First-principles data

Formula, Space group, Functional, Elastic constant C44 [GPa], Elastic constant C55 [GPa], Elastic constant C66 [GPa]
ZnCaSrSbAs, #36, r²SCAN+rVV10 and r²SCAN, 27.2, 32.3, 41.7